| Crystal | Symmetry | System | Method | Remark | Vacancy-induced Δμ$_{tot}$ [μ_B] |
|---|---|---|---|---|---|
| yttrium platinum aluminum germanide Y$_{3}$PtAl$_{3}$Ge$_{2}$ | No. 189 | neutral Al vacancy ($\mathrm{V_{Al}}$) | r²SCAN | - | 0.00 |
| holmium aluminum carbide Ho$_{3}$AlC$_{3}$ | No. 51 | neutral Al vacancy ($\mathrm{V_{Al}}$) | r2SCAN+rVV10 | 4f moments left out | 0.00 |